First-principles data

| Crystal | Symmetry | System | Method | Remark | Result |
|---|---|---|---|---|---|
| SrZrPd2 | P4/mmm | - | PBEsol | - | average DOS within approximately ±0.2 eV of the Fermi level 0.629 states/eV per atom; mean Fermi velocity ⟨vF⟩ 4.154 10⁵ m/s; Hill shear modulus 31.84 GPa; Young's modulus (Voigt–Reuss–Hill average) 84.41 GPa; elastic stiffness constant C11 129.8 GPa; elastic stiffness constant C12 70.37 GPa |
| Au2In | I4/mmm | - | AM05 | - | average DOS within approximately ±0.2 eV of the Fermi level 0.325 states/eV per atom; mean Fermi velocity ⟨vF⟩ 11.23 10⁵ m/s; Hill shear modulus 18.79 GPa; Young's modulus (Voigt–Reuss–Hill average) 53.35 GPa; elastic stiffness constant C11 110.8 GPa; elastic stiffness constant C12 96.09 GPa |
| Zr6AuSn | Pm-3, #200 | - | HSE06 | - | average DOS within approximately ±0.2 eV of the Fermi level 0.504 states/eV per atom |
| V2AlC MAX phase | P6_3/mmc, #194 | - | HISS | - | average DOS within approximately ±0.2 eV of the Fermi level 0.378 states/eV per atom |
| Hf4ON | Cmmm, #65 | at the lattice parameters of Hf4CN | r2SCAN | - | average DOS within approximately ±0.2 eV of the Fermi level 0.376 states/eV per atom; unscreened plasma energy averaged over polarisation directions 3.623 eV; orientationally averaged ρλ figure of merit 18.28 10⁻¹⁶ Ω m² |
| FeGa | Pm-3m, #221 | - | GW (G₀W₀@PBEsol) | doubtful: the result may owe much to the strain of another method's geometry | average DOS within approximately ±0.2 eV of the Fermi level 1.260 states/eV per atom |
| C16 Zr2Ni | I4/mcm | - | PBEsol | - | average DOS within approximately ±0.2 eV of the Fermi level 1.028 states/eV per atom |
| Sc2CdGa3 | P3m1, #156 | - | r2SCAN+SOC | - | average DOS within approximately ±0.2 eV of the Fermi level 0.409 states/eV per atom |
| TaVWRu | P4mm, #99 | -4.5% [110] uniaxial strain, lateral dimensions fixed | rVV10 | - | average DOS within approximately ±0.2 eV of the Fermi level 0.518 states/eV per atom; mean Fermi velocity ⟨vF⟩ 3.422 10⁵ m/s; ΔE vs. the undeformed cell 40.93 meV/atom; uniaxial tensile stress (negative in compression) -19.11 GPa |
| CaPdAlSi2 | I-4m2 | - | r2SCAN+SOC | - | average DOS within approximately ±0.2 eV of the Fermi level 0.208 states/eV per atom |
| Sc2IrAg | Fm-3m | - | PBEsol+SOC | - | average DOS within approximately ±0.2 eV of the Fermi level 0.580 states/eV per atom |
| HgSb2 | I4_122, #98 | - | TM | - | average DOS within approximately ±0.2 eV of the Fermi level 0.238 states/eV per atom |